Simulation summary

r²SCAN run on K2Se5 [C2/m], (110) surface, 12.3 Å thin film finished: CBM depth below vacuum = 2.38 eV
r²SCAN run on Fe4GaTi5 [P4/mmm] finished: formation energy per atom = -0.26 eV/atom
r²SCAN run on alpha-NbPd3, Ti_Pd (site 2 of 2), sublattice concentration 1/27 finished: N(E) within ~0.4 eV of EF = 0.623 states/eV per atom
EV93 run on Hf3Zr3AuSb2 [P-62m], (10-10) surface, 20.0 Å film finished: work function = 3.55 eV
r²SCAN run on K3Ag2F7 [Ccce], neutral Ag vacancy, 24-atom cell, from the pure elements finished: formation energy = 2.43 eV
BEEF-vdW run on AgCl2I2LiTl2 [Pmm2] finished: mean atomic volume = 34.6 Å³/atom
r2SCAN+D3(BJ) run on Al2GaN3 [I-4m2], (100) surface, 9.4 Å thin film finished: surface energy per unit area = 2.62 J/m2
HSE run on Ti4N [Pm-3m], neutral Ti interstitial, 35-atom cell, N-rich (remark: doubtful: it includes the strain energy of another functional's geometry) finished: formation energy = 4.98 eV
GGA-PBEsol run on Te4Ti5 [I4/m], Co_Ti (12-fold site), 20% Co-doped finished: lattice parameter a = 9.724 Å, length of lattice vector c = 3.847 Å, average bond length at the dopant site (12 nearest neighbors) = 2.779 Å, relative variation of the volume per atom = -2.142 %
PET-OMAD-S (machine-learned potential) run on TaPd2Cu [I4/mmm] finished: B0 = 199 GPa
HSE run on K2CdGeSe4 [I-42m] finished: formation energy per atom = -0.91 eV/atom
rev-vdW-DF2 run on In4Al4Se3S5 [Pm] finished: hole effective mass (harmonic mean over directions) = 0.795 m_0, InAlS2–InAlSe2 mixing energy (Pnma endmembers as reference) = 12.31 meV per atom